Crystal, Space group, System, Functional, Result
Hf2VC2, R-3m, -, hybrid DFT (HSE06), electronic density of states near the Fermi level (within about 0.2 eV) 0.452 states/eV per atom; second-order elastic constant C11 348.9 GPa; second-order elastic constant C12 120.8 GPa; second-order elastic constant C13 68.65 GPa; second-order elastic constant C33 364.0 GPa; second-order elastic constant C44 -197.7 GPa
orthorhombic La₂GaSi, "Pmc2₁, no. 26", -, DFT (r2SCAN), electronic density of states near the Fermi level (within about 0.2 eV) 0.901 states/eV per atom
hexagonal iron monoboride (FeB), "P-6m2, no. 187", -, SCAN, electronic density of states near the Fermi level (within about 0.2 eV) 0.395 states/eV per atom; mean Fermi speed 3.990 10⁵ m/s
HfMoGe2, Imm2, -, DFT (r2SCAN), "electronic density of states near the Fermi level (within about 0.2 eV) 0.843 states/eV per atom; mean Fermi speed 2.415 10⁵ m/s; ħω_p (directional average) 2.982 eV; bulk resistivity × MFP, directional mean 18.19 10⁻¹⁶ Ω m²"
hexagonal Sc₂MoB₆, "P6/mmm, no. 191", -, TM, electronic density of states near the Fermi level (within about 0.2 eV) 0.148 states/eV per atom
tetragonal HfAu₅Al, "P4/mmm, no. 123", -, DFT (LDA), electronic density of states near the Fermi level (within about 0.2 eV) 0.481 states/eV per atom
tetragonal YTaGa, "P4/nmm, no. 129", with the lattice vectors of ScTaGa, DFT (r2SCAN), "electronic density of states near the Fermi level (within about 0.2 eV) 0.629 states/eV per atom; ħω_p (directional average) 3.832 eV; in-plane Drude plasma frequency 4.449 eV; Drude plasma frequency for light polarized along c 2.112 eV; bulk resistivity × MFP, directional mean 16.76 10⁻¹⁶ Ω m²; ρ0λ within the basal plane 12.81 10⁻¹⁶ Ω m²"
orthorhombic Nb₃VC₂N₂, "Pmm2, no. 25", -, HSE12+SOC, electronic density of states near the Fermi level (within about 0.2 eV) 0.347 states/eV per atom
hexagonal PtZnGa, "P-62m, no. 189", -, DFT (PBEsol), electronic density of states near the Fermi level (within about 0.2 eV) 0.252 states/eV per atom
cubic Ba₂ErPO₆, "Fm-3m, no. 225", -, OFR2, electronic density of states near the Fermi level (within about 0.2 eV) 0.734 states/eV per atom; spin polarisation of the electronic states near the Fermi level -100 %; largest on-site spin moment 2.809 Bohr magnetons
cubic ordered Mg₀.₅Zn₀.₅Ag, "Fm-3m, no. 225", -, DFT (PBEsol), electronic density of states near the Fermi level (within about 0.2 eV) 0.257 states/eV per atom; mean Fermi speed 13.53 10⁵ m/s; G_VRH 28.04 GPa; Young's modulus E in the Hill approximation 76.37 GPa; second-order elastic constant C11 102.5 GPa; second-order elastic constant C12 86.85 GPa
orthorhombic PbGe, "Imm2, no. 44", -, HSEsol, electronic density of states near the Fermi level (within about 0.2 eV) 0.106 states/eV per atom
CoMnO3, R-3, -, DFT (PBEsol), electronic density of states near the Fermi level (within about 0.2 eV) 0.578 states/eV per atom; largest on-site spin moment 2.347 Bohr magnetons
cubic MgRh₂, "Fd-3m, no. 227", -, DFT (PBEsol), electronic density of states near the Fermi level (within about 0.2 eV) 1.058 states/eV per atom; G_VRH 65.32 GPa; Young's modulus E in the Hill approximation 173.6 GPa; second-order elastic constant C11 228.9 GPa; second-order elastic constant C12 138.5 GPa; second-order elastic constant C44 83.63 GPa
tetragonal CoNiAl₂, "P4/mmm, no. 123", -, r2SCAN+rVV10, electronic density of states near the Fermi level (within about 0.2 eV) 0.520 states/eV per atom; mean Fermi speed 3.802 10⁵ m/s
NiAs-type IrSn, -, -, HISS, electronic density of states near the Fermi level (within about 0.2 eV) 0.292 states/eV per atom; mean Fermi speed 9.366 10⁵ m/s
MoNbPd4, Pmmm, -, r2SCAN+SOC, electronic density of states near the Fermi level (within about 0.2 eV) 0.603 states/eV per atom
Sc3Ru2Pt, P4/mmm, -, DFT (PBEsol), electronic density of states near the Fermi level (within about 0.2 eV) 0.405 states/eV per atom; G_VRH 66.47 GPa; Young's modulus E in the Hill approximation 174.9 GPa; second-order elastic constant C11 263.5 GPa; second-order elastic constant C12 104.4 GPa; second-order elastic constant C13 103.0 GPa
rhombohedral Lu₂IrNi₃, "R-3m, no. 166", -, r2SCAN+rVV10, electronic density of states near the Fermi level (within about 0.2 eV) 0.875 states/eV per atom
orthorhombic Mo₅Sn, "Cmmm, no. 65", with the lattice vectors of Ta₅Sn, DFT (PBEsol), "electronic density of states near the Fermi level (within about 0.2 eV) 1.074 states/eV per atom; ħω_p (directional average) 3.971 eV; bulk resistivity × MFP, directional mean 10.44 10⁻¹⁶ Ω m²"
WNb2, P-1, -, DFT (r2SCAN), electronic density of states near the Fermi level (within about 0.2 eV) 0.956 states/eV per atom
rhombohedral Zr₃ON, "R-3, no. 148", -, HISS, electronic density of states near the Fermi level (within about 0.2 eV) 0.353 states/eV per atom
NbVInC, P-3m1, -, hybrid DFT (HSE06), electronic density of states near the Fermi level (within about 0.2 eV) 0.442 states/eV per atom
tetragonal ordered Au₂AgZn₀.₅Cd₀.₅, "I4/mmm, no. 139", "+3% uniaxial deformation along [110], cell otherwise fixed", BLYP, electronic density of states near the Fermi level (within about 0.2 eV) 0.293 states/eV per atom